Formula	Symmetry	Functional	PDOS(EF) of barium 5d orbitals per eV per atom of Ba	PDOS(EF) of platinum 5d orbitals per eV per atom of Pt	PDOS(EF) of gold 5d orbitals per eV per atom of Au
Ba6Pt3Au	P21/m	r2SCAN	0.64	0.054	0.029